| Crystal | System | Method | Remark | Ionization potential (IP) [eV] |
|---|---|---|---|---|
| CuCl2 | sheet, in-plane uniaxial ε = +1.5%, ⊥ shortest lattice translation | r2SCAN meta-GGA | doubtful | 7.1 |
| MoSSe | sheet | rSCAN | doubtful | 5.5 |
| As2O3 | sheet | r2SCAN meta-GGA | - | 6.5 |
| HfSTe | sheet | r2SCAN meta-GGA | doubtful | 5.7 |
| Mo2SSe3 | sheet, +2% uniaxial strain in its plane, at right angles to a shortest lattice vector | DFT (PBE) | doubtful | 5.4 |
| BiSbSe3 | sheet | HSE06@PBE | doubtful | 6.1 |
| ZnCaCl4 | sheet, biaxial strain ε_∥ = +1.5% | r2SCAN meta-GGA | - | 8.3 |
| W2Se3Te | sheet | HSE06@PBE | doubtful | 5.3 |
| Ge2SeTe | sheet, -1% uniaxial strain in its plane, at right angles to a shortest lattice vector | rev-vdW-DF2 | - | 4.5 |
| Cr2I2ClBr3 | sheet, biaxial strain ε_∥ = +1% | SCAN | doubtful | 6.8 |
| PbF4 | sheet | PBE0 | - | 12.4 |
| TiHf2Se6 | sheet, uniaxial Δa/a_0 = +2%, with a the shortest lattice vector | r2SCAN meta-GGA | - | 5.7 |
| As2Te3 | sheet | DFT (PBEsol) | - | 4.5 |
| Sb2SeTe2 | sheet, biaxial strain ε_∥ = -3% | PBE+D3(BJ) | doubtful | 4.6 |
| HfZrTiSe6 | sheet, -0.75% biaxial strain in its plane | LAK | - | 5.9 |
| SnSe2 | sheet, biaxial strain ε_∥ = +2.4% | DFT-LDA | - | 6.3 |
| TeMoO6 | sheet, same cell size and shape as WMoO6 | rVV10 | doubtful | 8.2 |
| SnSSe | sheet | PBEsol+D3(BJ) | doubtful | 6.4 |
| SnScSbTe4 | sheet | HSE06 hybrid DFT | doubtful | 4.4 |
| MoWS4 | sheet, uniaxial Δa/a_0 = -2%, with a the shortest lattice vector | DFT (PBEsol) | - | 5.8 |
| HgVSe2S | sheet, on the lattice of HgPSe2S | r2SCAN meta-GGA | - | 5.6 |
| Cd2Mg2I5Cl3 | sheet | HSE06 hybrid DFT | - | 6.7 |
| SnO | sheet, biaxial strain ε_∥ = -0.5% | DFT-LDA | - | 5.6 |
| SbInSeTe2 | sheet, same cell size and shape as SbBiSeTe2 | r2SCAN meta-GGA | doubtful | 5.2 |